Computed values

formula	symmetry	case	theory	result
B2CrRe	Amm2, no. 38	-	HISS	lowest optical phonon at the zone centre (negative if imaginary) 188.8 cm⁻¹
PtS2Se2Ti	P-3m1, no. 164	external pressure of 6 GPa	r2SCAN+D3(BJ)	lowest optical phonon at the zone centre (negative if imaginary) 54.75 cm⁻¹
BrF6Rb	R-3m, no. 166	under biaxial strain of +3% in the (10-10) plane	r2SCAN meta-GGA	lowest optical phonon at the zone centre (negative if imaginary) -33.57 cm⁻¹
GeLaTa	P4/nmm, no. 129	-	PET-OMat-S (machine-learned potential)	lowest optical phonon at the zone centre (negative if imaginary) 77.05 cm⁻¹
AlReSi	P4/nmm, no. 129	-	r2SCAN meta-GGA	lowest optical phonon at the zone centre (negative if imaginary) 142.1 cm⁻¹; mean lattice thermal conductivity at 300 K 23.35 W/(m K); lattice thermal conductivity across the c axis at 300 K 26.12 W/(m K); lattice thermal conductivity along the c axis at 300 K 17.82 W/(m K); mean lattice thermal conductivity at 300 K with a single isotope of each element 23.64 W/(m K)
beta-WB	Cmcm	+1% uniaxial strain along [001], other dimensions held	HSE06 hybrid DFT	lowest optical phonon at the zone centre (negative if imaginary) 160.7 cm⁻¹
Cl6CsLiTe	P312, no. 149	external pressure of 6 GPa	DFT (PBEsol)	lowest optical phonon at the zone centre (negative if imaginary) -51.79 cm⁻¹; mean electronic relative permittivity 4.031; long-wavelength refractive index (mean over directions) 2.008
AgB2LiO4	I-4, no. 82	-	MACE-MPA-0 (machine-learned potential)	lowest optical phonon at the zone centre (negative if imaginary) 130.2 cm⁻¹